1. WReSe₄ in #59, two-dimensional (2D) nanosheet, 3 layers: LDA density of states within about 0.2 eV of the Fermi energy 0.432 states/eV per atom
2. SnTe3 in P4/nmm, (100) surface, 11.0 Å film: r2SCAN surface formation energy 0.26 J m-2
3. Mg₄STe₃ in #25, neutral V_S defect, 32-atom cell, from the pure elements: MS1 (remark: doubtful: it includes the strain energy of another functional's geometry) formation enthalpy 4.45 eV
4. SrNiF₄, (010)-oriented film, about 7 Å thick (on the ordered crystal's own axes), with H for the outermost F: vdW-DF-cx valence band maximum below the vacuum level 4.95 eV
5. SnSi3C2Ge2 in Pm, neutral Si vacancy (site 6 of 6), 32-atom cell: LDA density of states within about 0.4 eV of the Fermi energy 0.144 states/eV per atom
6. Mo₂RuAl₅ in #123, Ag_Ru defect, 1 in 4: HSE06 density of states within about 0.4 eV of the Fermi energy 0.395 states/eV per atom
7. PdSn₄ in #12, Pb_Sn defect (site 3 of 3), 1 in 24: PET-OMAD-S (machine-learned potential) (remark: doubtful) substitution energy 0.24 eV
8. Y₂Ir₄GeSi₃ in #115, neutral V_Ir defect (site 2 of 3), 30-atom cell: r2SCAN+SOC density of states within about 0.4 eV of the Fermi energy 0.455 states/eV per atom
9. K2O in P42/mnm: GW (G0W0@r2SCAN) calculated band gap 1.75 eV
10. InGaS₂ in #11: r2SCAN enthalpy of formation -0.63 eV/atom
11. SrTcO₃(100) slab in #12, 6.1 Å film: LDA (remark: doubtful: it includes the strain energy of another functional's geometry) surface formation energy 0.64 J m-2
12. YScHf₂P₄ in #10: PBEsol density of states within about 0.4 eV of the Fermi energy 0.330 states/eV per atom